Cu(100), with half a layer of Cl in fourfold hollows (c(2×2)), H2 adsorbed, 1.01 nm² cell by RPBE//r2SCAN+rVV10 (remark: not checked against measurements) → molecular ΔE$_{ads}$ (negative for binding) 0.03 eV
clean ruthenium (0001) surface, HfI4 adsorbed on a full inhibitor layer of acetylacetone (enol) (bound by Hacac → C5H7O2* + ½ H2; 2.5 per nm²), 1.57 nm² cell by rev-vdW-DF2//r2SCAN+rVV10 (remark: not checked against measurements) → molecular ΔE$_{ads}$ (negative for binding) -0.66 eV
clean molybdenum (110) surface, benzenethiol adsorbed, 1.12 nm² cell by RPBE//r2SCAN+rVV10 (remark: not checked against measurements) → molecular ΔE$_{ads}$ (negative for binding) -1.41 eV
a-TiO$_2$ (4.1 OH/nm²), HfCl4 adsorbed, 1.46 nm² cell by rev-vdW-DF2//r2SCAN+rVV10 (remark: not checked against measurements; one patch of a glass that a learned potential made) → molecular ΔE$_{ads}$ (negative for binding) -1.74 eV
a-HfO$_2$ (6.7 OH/nm²), HfCl4 adsorbed on a full inhibitor layer of butylphosphonic acid (bound by BuPO3H2 + OH* → PC4H10O3* + H2O; 3.3 per nm²), 1.19 nm² cell by rev-vdW-DF2//r2SCAN+rVV10 (remark: not checked against measurements; it binds more strongly between the inhibitors; one patch of a glass that a learned potential made) → molecular ΔE$_{ads}$ (negative for binding) -0.95 eV
a-Si$_3$N$_4$ with 4.3 NH$_2$/nm² and 4.3 NH/nm², HfI4 adsorbed on a full inhibitor layer of butanal (bound by butanal → C4H8O*; 0.9 per nm²), 1.16 nm² cell by r2SCAN+rVV10 (remark: not checked against measurements; one patch of a glass that a learned potential made; the slab has a lower form) → molecular ΔE$_{ads}$ (negative for binding) -1.76 eV
amorphous SiO2 with 4.1 OH per nm², MoO2Cl2 adsorbed on a full inhibitor layer of trimethoxy(propyl)silane (bound by Si(nPr)(OMe)3 + H* → SiC5H13O2* + CH4O; 2.8 per nm²), 1.45 nm² cell by ωB97M-V//r2SCAN+rVV10 (remark: not checked against measurements; one patch of a glass that a learned potential made; the slab has a lower form) → molecular ΔE$_{ads}$ (negative for binding) -0.46 eV
clean iridium (111) surface, tricarbonyl(trimethylenemethane)ruthenium adsorbed, 1.02 nm² cell by RPBE//r2SCAN+rVV10 (remark: not checked against measurements; the adsorbed molecule has a nearly broken bond) → molecular ΔE$_{ads}$ (negative for binding) -0.80 eV